MgO (I4/mmm), N substituting for O, under -1.2% of biaxial strain in the (001) plane, 1 in 16 by DFT (PBE) → total magnetic moment per cell 1 μ_B, largest single-site spin moment (m_max) 0.463 μ_B